Calculated properties

crystal  symmetry  method  E_form [eV per atom]
Au₂GaLaO₄  C2/m  DFT (r2SCAN)  -1.75